DFT results

With RPBE, we obtain for the (001) facet of CaNiGe (P4/nmm) an adsorption energy of OH by RPBE of -1.30 eV, an adsorption energy of Cl by RPBE of -2.33 eV and an adsorption energy of Cl less that of OH by RPBE of -1.026 eV.
Calculations on Nb₂Mo (I4/mmm) with RPBE (remark: −1.52 eV on another face) yield an adsorption energy of OH by RPBE of -1.28 eV.